rMS-RPBEl run on BaMgSi (010) in No. 62, 11.9 Å film finished: ionization potential = 2.83 eV
HSE06 run on Rb2LiTiCl6 (10-10) in No. 164, 6.0 Å film finished: ionization potential = 5.23 eV
optPBE-vdW run on 4H-AgI in P63mc, sheet, 3 layers finished: ionization potential = 5.85 eV
r2SCAN run on InGa4NAs4 (11-20) in No. 160, 3.9 Å film finished: ionization potential = 5.58 eV